Simulation summary

TASK on r²SCAN+rVV10 geometries predicts that a ferroelectric Pca2_1 Hf₀.₅Zr₀.₅O₂(001) film sandwiched between Ti-terminated TiN(111) electrodes under short-circuit conditions (8 cation planes thick, ordered alloy, rock-salt TiN strained to fit the film, abrupt single-domain model, polarization counted from cubic fluorite, with Mo in place of the metal of the electrode's first plane at its top interface) (remark: not checked against measurements; such voltages were far off in lab checks, mostly with the wrong sign) has an internal bias voltage at zero displacement field (top minus bottom electron barrier height) of 1.11 V.